First-principles data

TiSi (Pnma), Ni migration by the interstitial mechanism, axes b < c < a | r2SCAN (remark: not checked against measurements) | migration energy along [010]: 2.06 eV | 3D migration barrier: 2.26 eV | dissolution energy of Ni at the rate-limiting saddle point (reference: bulk nickel): 3.49 eV
diffusion of the pair of substitutional Sb and a vacancy on Si sites along the Σ11 (113)[1-10] symmetric tilt grain boundary in fluorite CoSi2 | r2SCAN (remark: not checked against measurements; a lower path may exist) | migration barrier along [1$\bar{1}$0]: 2.66 eV | migration barrier along [33$\bar{2}$]: 2.89 eV | minimum migration barrier over directions, relative to the bulk value: 0.82 eV | migration barrier in the easiest direction minus the bulk's, plus the segregation energy: -1.65 eV
diffusion of the pair of substitutional Mn and a vacancy on Ni sites in bulk CsCl-type NiAl | RPBE (remark: not checked against measurements) | diffusion barrier: 2.40 eV
diffusion of the pair of substitutional Nb and a vacancy on Al sites along the Σ3 (112)[1-10] symmetric tilt grain boundary in CsCl-type IrAl | PBEsol (remark: not checked against measurements) | migration barrier along [11$\bar{1}$]: 4.02 eV
ScAl (Pm$\bar{3}$m, #221), vacancy-assisted Si migration, starting from an Si_Sc–V_Sc pair, whose minimum-energy arrangement puts Si on the Al sublattice | PBEsol on r2SCAN geometries (remark: not checked against measurements; the whole cell distorts, so it may depend on the cell's size; activation energies built on it missed their lab check) | 3D migration barrier: 1.32 eV | highest transition-state energy among the impurity hops, referenced to the ground-state impurity–vacancy complex: 1.43 eV
ZrN (Fm$\bar{3}$m, #225), interstitial Os ($\mathrm{Os_{i}}$) diffusion | r2SCAN (remark: not checked against measurements) | 3D migration barrier: 0.39 eV | dissolution energy of Os at the rate-limiting saddle point (reference: bulk osmium): 10.23 eV | energy of the true interstitial relative to the lowest-energy configuration, in which it occupies a host site: 0.07 eV | diffusion barrier between interstitial sites, excluding paths that rest on a host atom's site: 0.33 eV
NiSi2 (Fm-3m), Au migration by the interstitial mechanism | r2SCAN (remark: not checked against measurements) | 3D migration barrier: 1.93 eV | dissolution energy of Au at the rate-limiting saddle point (reference: bulk gold): 5.74 eV
ZrB2 (P6/mmm), Be migration by the interstitial mechanism | r2SCAN (remark: not checked against measurements) | migration barrier within the (001) plane: 1.52 eV | 3D migration barrier: 1.76 eV | energy of the true interstitial relative to the lowest-energy configuration, in which it occupies a host site: 0.11 eV | diffusion barrier between interstitial sites, excluding paths that rest on a host atom's site: 1.41 eV
Mo$_{2}$C (Pbcn, #60), vacancy-assisted Bi migration, substituting for Mo, with an Mo vacancy partner, cell setting a < c < b | RPBE on r2SCAN geometries (remark: not checked against measurements; activation energies built on it missed their lab check) | migration energy along [001]: 4.61 eV | E$_{m}$ (3D), upper bound: 4.77 eV | highest transition-state energy among the impurity hops, referenced to the ground-state impurity–vacancy complex: 4.22 eV
TiTaN$_{2}$ (I4$_{1}$/amd, #141), vacancy-assisted Rh migration, ordered compound, not a random alloy, X_N–V_N pair (X = migrating atom) | RPBE on r2SCAN geometries (remark: not checked against measurements; activation energies built on it missed their lab check) | 3D migration barrier: 2.40 eV | highest transition-state energy among the impurity hops, referenced to the ground-state impurity–vacancy complex: 1.10 eV
Ni2Al3 (P-3m1), Bi migration by the vacancy mechanism, on Al's site, paired with a vacancy of Al | PBEsol on r2SCAN geometries (remark: not checked against measurements; an upper bound; activation energies built on it missed their lab check) | migration barrier within the (001) plane: 1.77 eV | E$_{m}$ (3D), upper bound: 2.41 eV | highest transition-state energy among the impurity hops, referenced to the ground-state impurity–vacancy complex: 0.93 eV
TaN (P$\bar{6}$2m, #189), interstitial W ($\mathrm{W_{i}}$) diffusion | PBEsol on r2SCAN geometries (remark: not checked against measurements) | migration barrier within the (001) plane: 2.13 eV | 3D migration barrier: 2.29 eV
Nb4N3 (I4/mmm), Ni migration by the vacancy mechanism, on Nb's site, paired with a vacancy of Nb | PBEsol on r2SCAN geometries (remark: not checked against measurements; a lower path may be missing; activation energies built on it missed their lab check) | migration barrier within the (001) plane: 3.31 eV | E$_{m}$ (3D), upper bound: 3.33 eV | highest transition-state energy among the impurity hops, referenced to the ground-state impurity–vacancy complex: 0.51 eV
Ru$_{2}$Al$_{3}$ (I4/mmm, #139), vacancy-assisted W migration, substitutional on the Ru site, paired with V_Ru | RPBE on r2SCAN geometries (remark: not checked against measurements; an upper bound; activation energies built on it missed their lab check) | migration barrier within the (001) plane: 3.05 eV | E$_{m}$ (3D), upper bound: 6.34 eV | highest transition-state energy among the impurity hops, referenced to the ground-state impurity–vacancy complex: 2.49 eV
RuSi (Pm$\bar{3}$m, #221), vacancy-assisted Mn migration, substitutional on the Ru site, paired with V_Ru | r2SCAN (remark: not checked against measurements; an upper bound; sensitive to the numerical settings; activation energies built on it missed their lab check) | 3D migration barrier: 3.86 eV | highest transition-state energy among the impurity hops, referenced to the ground-state impurity–vacancy complex: 3.59 eV
Ti2AlN (P63/mmc), Y migration by the vacancy mechanism, on Al's site, paired with a vacancy of Al | optB86b-vdW on r2SCAN geometries (remark: not checked against measurements; an upper bound; activation energies built on it missed their lab check) | migration barrier within the (001) plane: 0.78 eV | highest transition-state energy among the impurity hops, referenced to the ground-state impurity–vacancy complex: 0.09 eV
Ta$_{2}$C (P$\bar{3}$m1, #164), interstitial Pt ($\mathrm{Pt_{i}}$) diffusion | optB86b-vdW on r2SCAN geometries (remark: not checked against measurements; a lower path may be missing) | migration barrier within the (001) plane: 3.53 eV | E$_{m}$ (3D), upper bound: 3.86 eV | dissolution energy of Pt at the rate-limiting saddle point (reference: bulk platinum): 8.52 eV
diffusion of the pair of substitutional Cu and a vacancy on N sites along the Σ13 (510)[001] symmetric tilt grain boundary in rock-salt TiN | r2SCAN (remark: not checked against measurements; a path might leave an antisite behind) | migration barrier along [1$\bar{5}$0]: 5.72 eV | minimum migration barrier over directions, relative to the bulk value: -0.22 eV | migration barrier in the easiest direction minus the bulk's, plus the segregation energy: -4.45 eV
α-CaF$_{2}$, interstitial Zn ($\mathrm{Zn_{i}}$) diffusion, path: the lowest for long-range travel, charge +2 | HSE06 (remark: not checked against measurements) | activation energy for migration: 1.92 eV
diffusion of the pair of substitutional P and a vacancy on Si sites in bulk tetragonal MoSi2 | PBEsol (remark: the same calculation in r2SCAN missed its lab check) | diffusion barrier: 0.82 eV
Ni$_{2}$Si (Pnma, #62), interstitial Be ($\mathrm{Be_{i}}$) diffusion, cell setting with b < a < c | optB86b-vdW on r2SCAN geometries (remark: not checked against measurements) | migration energy along [010]: 0.58 eV | migration barrier within the (100) plane: 0.84 eV | 3D migration barrier: 0.86 eV | dissolution energy of Be at the rate-limiting saddle point (reference: bulk beryllium): 2.62 eV
TaB$_{2}$ (P6/mmm, #191), vacancy-assisted Ge migration, substitutional on the Ta site, paired with V_Ta | PBEsol on r2SCAN geometries (remark: not checked against measurements; activation energies built on it missed their lab check) | migration barrier within the (001) plane: 4.88 eV | E$_{m}$ (3D), upper bound: 8.37 eV | highest transition-state energy among the impurity hops, referenced to the ground-state impurity–vacancy complex: 0.95 eV
wurtzite BeO, $\mathrm{V_{Be}}$-mediated $\mathrm{Ga_{Be}}$ diffusion, path: the lowest for long-range travel within one plane, charge -1 | PBEsol (remark: not checked against measurements) | activation energy for migration: 1.78 eV
migration of the complex of substitutional Mn and a vacancy on Al sites along the Σ3 (111) symmetric tilt grain boundary about [1$\bar{1}$0] in CsCl-structured RhAl | PBEsol (remark: not checked against measurements) | migration barrier along [1$\bar{1}$0]: 2.60 eV | migration barrier along [11$\bar{2}$]: 2.60 eV | minimum migration barrier over directions, relative to the bulk value: -0.19 eV | migration barrier in the easiest direction minus the bulk's, plus the segregation energy: -1.18 eV
Ti2CN (I41/amd), Ga migration by the vacancy mechanism, an ordered alloy, on Ti's site, paired with a vacancy of Ti | r2SCAN (remark: not checked against measurements; activation energies built on it missed their lab check) | 3D migration barrier: 4.10 eV | highest transition-state energy among the impurity hops, referenced to the ground-state impurity–vacancy complex: 1.35 eV
HfSiO$_{4}$ (I4$_{1}$/amd, #141), interstitial Au ($\mathrm{Au_{i}}$) diffusion, path: the lowest for long-range travel along one line, charge -1 | r2SCAN (remark: not checked against measurements) | activation energy for migration: 0.39 eV
Ti5Si3 (P63/mcm), Cd migration by the vacancy mechanism, on Ti's site, paired with a vacancy of Ti | RPBE on r2SCAN geometries (remark: not checked against measurements; an upper bound; activation energies built on it missed their lab check) | migration energy along [001]: 2.55 eV | E$_{m}$ (3D), upper bound: 3.37 eV | highest transition-state energy among the impurity hops, referenced to the ground-state impurity–vacancy complex: 1.02 eV
NbN (P$\bar{6}$m2, #187), interstitial Pt ($\mathrm{Pt_{i}}$) diffusion | PBEsol on r2SCAN geometries (remark: not checked against measurements) | migration barrier within the (001) plane: 2.27 eV | 3D migration barrier: 2.90 eV | dissolution energy of Pt at the rate-limiting saddle point (reference: bulk platinum): 13.74 eV | energy of the true interstitial relative to the lowest-energy configuration, in which it occupies a host site: 0.59 eV | diffusion barrier between interstitial sites, excluding paths that rest on a host atom's site: 2.31 eV
Ti$_{3}$SiC$_{2}$ (P6$_{3}$/mmc, #194), vacancy-assisted Ca migration, substitutional on the Si site, paired with V_Si | PBEsol on r2SCAN geometries (remark: not checked against measurements; activation energies built on it missed their lab check) | migration barrier within the (001) plane: 0.99 eV | highest transition-state energy among the impurity hops, referenced to the ground-state impurity–vacancy complex: 0.79 eV
diffusion of the pair of substitutional P and a vacancy on Al sites along the (211) twin boundary in θ-CuAl2 | PBEsol (remark: not checked against measurements; a lower path may exist) | migration barrier along [01$\bar{1}$]: 1.09 eV | in-plane diffusion barrier normal to [01$\bar{1}$]: 1.09 eV | minimum migration barrier over directions, relative to the bulk value: 0.26 eV | migration barrier in the easiest direction minus the bulk's, plus the segregation energy: -0.41 eV
migration of the complex of substitutional Mn and a vacancy on Ru sites along the Σ3 (111) symmetric tilt grain boundary about [1$\bar{1}$0] in CsCl-structured RuAl | RPBE (remark: not checked against measurements) | migration barrier along [1$\bar{1}$0]: 2.33 eV | migration barrier along [11$\bar{2}$]: 2.33 eV | minimum migration barrier over directions, relative to the bulk value: 0.17 eV | migration barrier in the easiest direction minus the bulk's, plus the segregation energy: -0.56 eV
Ti$_{2}$N (P4$_{2}$/mnm, #136), vacancy-assisted vanadium migration, substitutional on the Ti site, paired with V_Ti | optB86b-vdW on r2SCAN geometries (remark: not checked against measurements; activation energies built on it missed their lab check) | 3D migration barrier: 2.77 eV | highest transition-state energy among the impurity hops, referenced to the ground-state impurity–vacancy complex: 2.77 eV